Calculated properties

Q: What does G0W0 from HSE06 (with r2SCAN's spin-orbit coupling added) give for trigonal ZnMg$_{2}$As$_{2}$ [P3m1] (start: HSE06)?
A: The smallest direct quasiparticle gap from G0W0 on top of HSE06, including SOC is 1.73 eV and the E$_{g}$^dir − E$_{g}$ (HSE06+G0W0, with SOC) is 0.28 eV.

Task: estimate the G0W0 from HSE06 (with r2SCAN's spin-orbit coupling added) result for Ba3Sb2O6 [P-1] (start: HSE06).
Answer: smallest direct quasiparticle gap from G0W0 on top of HSE06, including SOC 5.00 eV and E$_{g}$^dir − E$_{g}$ (HSE06+G0W0, with SOC) 0.04 eV

Q: What does G0W0 from HSE06 (with r2SCAN's spin-orbit coupling added) give for rhombohedral Zn$_{5}$TeS$_{4}$ [R3m] (start: HSE06)?
A: The smallest direct quasiparticle gap from G0W0 on top of HSE06, including SOC is 1.45 eV and the E$_{g}$^dir − E$_{g}$ (HSE06+G0W0, with SOC) is 0.00 eV.

Task: estimate the G0W0 from HSE06 (with r2SCAN's spin-orbit coupling added) result for cubic CdMg$_{3}$Te$_{4}$ [P$\bar{4}$3m] (start: HSE06).
Answer: smallest direct quasiparticle gap from G0W0 on top of HSE06, including SOC 3.23 eV and E$_{g}$^dir − E$_{g}$ (HSE06+G0W0, with SOC) 0.00 eV

Q: What does G0W0 from HSE06 (with r2SCAN's spin-orbit coupling added) give for HgZn2Te3 [Cc] (start: HSE06)?
A: The smallest direct quasiparticle gap from G0W0 on top of HSE06, including SOC is 1.52 eV and the E$_{g}$^dir − E$_{g}$ (HSE06+G0W0, with SOC) is 0.00 eV.

Q: What does G0W0 from HSE06 (with r2SCAN's spin-orbit coupling added) give for Cd3BeTe4 [P-43m] (start: HSE06)?
A: The smallest direct quasiparticle gap from G0W0 on top of HSE06, including SOC is 2.27 eV and the E$_{g}$^dir − E$_{g}$ (HSE06+G0W0, with SOC) is 0.00 eV.